Simulation summary

beryllium telluride (No. 216), under (111)[11-2] shear, all other stress components relaxed
functional: DFT (r2SCAN)
remark: this method missed its lab check; another distortion may set in much earlier
theoretical shear strength normalised by the shear modulus: 0.197